DFT results

As₂Te₂Se [R3̄m] was studied in r²SCAN+rVV10, where its mean As on-site force constant equals 70 N/m, its mean Te on-site force constant equals 82 N/m and its mean Se on-site force constant equals 65 N/m. TlRb₅Cl₆ [C2/m] was studied in r²SCAN+rVV10, where its mean Rb on-site force constant equals 35 N/m, its mean Tl on-site force constant equals 25 N/m and its mean Cl on-site force constant equals 31 N/m. alpha-Pb3V2O8 [C2] was studied in r2SCAN meta-GGA, where its mean Pb on-site force constant equals 85 N/m, its mean V on-site force constant equals 761 N/m and its mean O on-site force constant equals 202 N/m. Within r2SCAN meta-GGA, Zn₅Se₄S [R3m] is found to have a mean Zn on-site force constant of 101 N/m, a mean Se on-site force constant of 146 N/m and a mean S on-site force constant of 133 N/m. Within r²SCAN+U, IrCrLaO₆ [P3̄1c] is found to have a mean La on-site force constant of 117 N/m, a mean Cr on-site force constant of 329 N/m, a mean Ir on-site force constant of 718 N/m and a mean O on-site force constant of 200 N/m. ferrous sulfite [R3̄] was studied in r²SCAN+U, where its mean Fe on-site force constant equals 134 N/m, its mean S on-site force constant equals 671 N/m and its mean O on-site force constant equals 274 N/m. Cu₂SrSiS₄ [I4̄2m] was studied in r2SCAN meta-GGA, where its mean Sr on-site force constant equals 71 N/m, its mean Cu on-site force constant equals 37 N/m, its mean Si on-site force constant equals 307 N/m and its mean S on-site force constant equals 150 N/m. Within r2SCAN meta-GGA, Ga₄Ti₂Er [I4/mmm] is found to have a mean Er on-site force constant of 117 N/m, a mean Ti on-site force constant of 139 N/m and a mean Ga on-site force constant of 105 N/m.